Within PBEsol, the Nb-Cu-Ag compound Nb₁₀CuAg (Cmmm) (SL with (m, n) = (2, 2)) is found to have a mean atomic volume of 16.9 A^3/atom.